According to r2SCAN with spin–orbit coupling, C18H16Cl2 (P-1) has a SOC-induced valence-band spin splitting of 0.00 meV, a k-linear spin-splitting coefficient of the valence band of 0.00 eV Å, a spin splitting of the conduction band of 0.00 meV and a spin-splitting parameter α of the conduction band of 0.00 eV Å.
At the r2SCAN with spin–orbit coupling level, Ba8HfTi7O24 (I4mm) shows a SOC-induced valence-band spin splitting of 0.00 meV and a spin splitting of the conduction band of 0.00 meV.
According to r2SCAN with spin–orbit coupling, C34H18O2 (C2) has a SOC-induced valence-band spin splitting of 0.00 meV and a spin splitting of the conduction band of 0.00 meV.
According to r2SCAN with spin–orbit coupling, SrYAgS3 (Pnma) has a SOC-induced valence-band spin splitting of 0.00 meV, a k-linear spin-splitting coefficient of the valence band of 0.00 eV Å, a spin splitting of the conduction band of 0.00 meV and a spin-splitting parameter α of the conduction band of 0.00 eV Å.
At the r2SCAN with spin–orbit coupling level, YAuSe2 (Pc) shows a SOC-induced valence-band spin splitting of 64 meV and a spin splitting of the conduction band of 74 meV.
According to r2SCAN with spin–orbit coupling, La3SnO6 (R-3) has a SOC-induced valence-band spin splitting of 0.00 meV, a k-linear spin-splitting coefficient of the valence band of 0.00 eV Å, a spin splitting of the conduction band of 0.00 meV and a spin-splitting parameter α of the conduction band of 0.00 eV Å.
At the r2SCAN with spin–orbit coupling level, TlInO2 (R-3m) shows a SOC-induced valence-band spin splitting of 0.00 meV, a k-linear spin-splitting coefficient of the valence band of 0.00 eV Å, a spin splitting of the conduction band of 0.00 meV and a spin-splitting parameter α of the conduction band of 0.00 eV Å.
At the r2SCAN with spin–orbit coupling level, ScNbPt2Sn2 (Pmn21) shows a SOC-induced valence-band spin splitting of 13 meV, a k-linear spin-splitting coefficient of the valence band of 0.19 eV Å and a spin splitting of the conduction band of 0.00 meV.
According to r2SCAN with spin–orbit coupling, La7Br12Cl (R-3) has a SOC-induced valence-band spin splitting of 0.00 meV, a k-linear spin-splitting coefficient of the valence band of 0.00 eV Å, a spin splitting of the conduction band of 0.00 meV and a spin-splitting parameter α of the conduction band of 0.00 eV Å.
According to r2SCAN with spin–orbit coupling, La4B6O15 (C2/c) has a SOC-induced valence-band spin splitting of 0.00 meV, a k-linear spin-splitting coefficient of the valence band of 0.00 eV Å, a spin splitting of the conduction band of 0.00 meV and a spin-splitting parameter α of the conduction band of 0.00 eV Å.
According to r2SCAN with spin–orbit coupling, Sr6Sn2O (P2_1/c) has a SOC-induced valence-band spin splitting of 0.00 meV, a k-linear spin-splitting coefficient of the valence band of 0.00 eV Å, a spin splitting of the conduction band of 0.00 meV and a spin-splitting parameter α of the conduction band of 0.00 eV Å.
According to r2SCAN with spin–orbit coupling, Hg2SiO4 (Fddd) has a SOC-induced valence-band spin splitting of 0.00 meV, a k-linear spin-splitting coefficient of the valence band of 0.00 eV Å, a spin splitting of the conduction band of 0.00 meV and a spin-splitting parameter α of the conduction band of 0.00 eV Å.
According to r2SCAN with spin–orbit coupling, Ba2PoO4 (I4/mmm) has a SOC-induced valence-band spin splitting of 0.00 meV, a k-linear spin-splitting coefficient of the valence band of 0.00 eV Å, a spin splitting of the conduction band of 0.00 meV and a spin-splitting parameter α of the conduction band of 0.00 eV Å.
At the r2SCAN with spin–orbit coupling level, SrAg2O2 (I4_1/amd) shows a SOC-induced valence-band spin splitting of 0.00 meV, a k-linear spin-splitting coefficient of the valence band of 0.00 eV Å, a spin splitting of the conduction band of 0.00 meV and a spin-splitting parameter α of the conduction band of 0.00 eV Å.
At the r2SCAN with spin–orbit coupling level, PtGe2Te2Se2 (C2/m) shows a SOC-induced valence-band spin splitting of 0.00 meV, a k-linear spin-splitting coefficient of the valence band of 0.00 eV Å, a spin splitting of the conduction band of 0.00 meV and a spin-splitting parameter α of the conduction band of 0.00 eV Å.
According to r2SCAN with spin–orbit coupling, Li7PaSe6 (R3) has a SOC-induced valence-band spin splitting of 7 meV and a spin splitting of the conduction band of 6 meV.